At the HSE06 level, Ce5Nb2O12 (C2/m) shows a calculated min. direct gap of 0.19 eV.
According to HSE06, Ga2 Se5 (I4/m) has a calculated min. direct gap of 2.35 eV.
At the r2SCAN+rVV10 level, Hg2 Se4 Sn1 (I-4) shows a calculated min. direct gap of 0.56 eV.
At the HSE06+D3 level, Bi2 O1 Se2 (P4/nmm) shows a calculated min. direct gap of 1.02 eV, a mass per unit volume of 8.60 g/cm3 and an energy relative to competing phases of 37 meV per atom.
According to HSE06, Cs2 O11 Sb4 (C2/m) has a calculated min. direct gap of 3.91 eV, a mass per unit volume of 5.60 g/cm3 and an energy relative to competing phases of -48 meV per atom.
According to HSE06, Cd1 Cu2 In2 Se5 (Cm) has a calculated min. direct gap of 0.57 eV.
At the r²SCAN level, Al6 Ba5 O14 (Cmc21) shows a calculated min. direct gap of 4.61 eV.
According to r²SCAN, wurtzite-derived ZnTiN2 has a calculated min. direct gap of 3.06 eV.